Calculated properties

When the (110) surface of zinc-blende InP [F-43m] (10.5 Å film) is calculated with PBE+D3(BJ) (remark: doubtful: it includes the strain energy of another functional's geometry), the surface energy is 0.81 J m-2. When it is measured, the surface energy is 0.86 J/m² ((110) face, fracture surface energy).